LaHfBiO6 (P312)
functional: SCAN
electron band mass: 0.60 m_e

Sc2NiIn (P4/mmm)
functional: AM05
mean atomic volume: 19 Å³/atom

HgPbZn3S3Te2 (Cm)
functional: r2SCAN+rVV10
hole effective mass m$_{h}$* harmonically averaged over directions: 0.365 m_e

MoNbCN (P2$_{1}$/m), on the lattice of TiNbCN
functional: r2SCAN
N(E) within ~0.2 eV of E$_{F}$: 0.392 states/eV per atom

MgMnPt$_{2}$ (Pmmm), +1.5% uniaxial strain along [110]
functional: PBEsol
total magnetic moment per atom: 0.0 μ_B/atom

Ba2Sr2O3 (Cmm2)
functional: vdW-DF-C09
transverse wave speed c$_{T}$ in a polycrystalline solid: 1.496 km s⁻¹
elastic-constant Debye temperature T$_{D}$: 166.6 K

Rb$_{3}$YCl$_{6}$ (R$\bar{3}$), on the lattice of Rb3LaCl6
functional: PBEsol
lowest ω$_{opt}$(Γ) (< 0 if imaginary): 49.38 cm⁻¹

La$_{2}$Ge$_{2}$Se (R$\bar{3}$m), at 2 GPa
functional: PBEsol
remark: without LO-TO splitting
top zone-centre optical mode: 212 cm⁻¹

Al$_{3}$P$_{2}$As (I$\bar{4}$m2), +3% biaxial strain in the (001) plane, other dimensions held
functional: LDA
E$_{strain}$: 20.92 meV atom⁻¹
average of the two in-plane principal stresses (tension taken as positive): 5.070 GPa

MgCd2Se3 (Cmc21), -1% biaxial strain in the (001) plane
functional: HSE06
theoretical electronic band gap: 2.2 eV

Ca2CrN2 (C2/m)
functional: r2SCAN
remark: without LO-TO splitting
top zone-centre optical mode: 757 cm⁻¹

Ca$_{2}$MgPd$_{2}$ (C2/m)
functional: PBEsol
N(E) within ~0.4 eV of E$_{F}$: 0.419 states/eV per atom

ordered Zr$_{0.5}$Ti$_{0.5}$Ge (P2/m)
functional: r2SCAN
N(E) within ~0.2 eV of E$_{F}$: 0.379 states/eV per atom
Fermi-surface average of v$_{F}$: 3.910 10⁵ m/s
directionally averaged bare plasma frequency: 3.855 eV
directionally averaged resistivity–mean free path product: 18.36 10⁻¹⁶ Ω m²

Mn$_{4}$Rh$_{4}$Bi$_{3}$Sb (P$\bar{4}$3m)
functional: r2SCAN
total magnetic moment per atom: 1.3 μ_B/atom

PbZnSe$_{2}$ (Cm)
functional: HSE06
D$_{calc}$: 6.055 g/cm^3
average distance from each atom to its closest neighbor: 2.555 Å
lattice parameter along the a axis: 13.33 Å
b: 4.153 Å
cell parameter along the c axis: 8.791 Å
lattice angle β of the conventional cell: 104.0 deg

ZnS (P42/mnm)
functional: HISS+SOC
theoretical electronic band gap: 4.0 eV
expt.: ZnS (zincblende, F-43m): band gap = 3.68 eV (300 K)

magnesium boron nitride (Mg$_{3}$BN$_{3}$) (P4/mmm), at 10 GPa
functional: LDA
C$_{33}$: 341.0 GPa
C$_{44}$: 3.14 GPa
Poisson's ratio (Voigt–Reuss–Hill average): 0.386

AgCoZnGa (F-43m)
functional: MACE-MPA-0 (machine-learned potential)
Hill shear modulus: 20.98 GPa
Young's modulus (Voigt–Reuss–Hill average): 59.35 GPa
C$_{11}$: 122.7 GPa
C$_{12}$: 111.6 GPa
C$_{44}$: 46.71 GPa
Poisson's ratio (Voigt–Reuss–Hill average): 0.414

HfMoWO8 (P3m1)
functional: LDA
mean atomic volume: 15 Å³/atom

tetragonal BaO2 (I4/mmm)
functional: HSE06
remark: doubtful: two programs disagree under PBEsol
cell parameter along the c axis: 6.857 Å
expt.: a = 3.807, c = 6.83 Å

ScTlSnBr6 (P312), -1.5% uniaxial strain along [1-100]
functional: r2SCAN
E$_{strain}$: 0.230 meV atom⁻¹
tension-positive uniaxial stress: -0.132 GPa

PbBi2SnO6 (R3)
functional: MACE-MPA-0 (machine-learned potential)
lowest ω$_{opt}$(Γ) (< 0 if imaginary): 64.31 cm⁻¹

AgGaP2Se2S4 (P1)
functional: rVV10
B$_{0}$: 32 GPa

Sc$_{4}$GeO$_{8}$ (C2/m)
functional: DD-r2SCANH
theoretical electronic band gap: 6.3 eV